Simulation summary

Bi2O(SO4)2 (P-1, #2) was studied in r2SCAN, where its nearest-neighbour bond length d(S–O) equals 1.45 angstrom and its nearest-neighbour bond length d(Bi–O) equals 2.09 angstrom.
Within r²SCAN+U, MgTi2O4 (I4_1/a, #88) is found to have a nearest-neighbour bond length d(Mg–O) of 1.99 angstrom and a nearest-neighbour bond length d(Ti–O) of 2.00 angstrom.
In8As7P (F-43m, #216) was studied in r²SCAN+rVV10, where its nearest-neighbour bond length d(In–P) equals 2.58 angstrom and its nearest-neighbour bond length d(In–As) equals 2.62 angstrom.
AuAsTe4 (C2/m) was studied in r²SCAN+rVV10, where its nearest-neighbour bond length d(Au–Te) equals 2.82 angstrom and its nearest-neighbour bond length d(As–Te) equals 2.89 angstrom.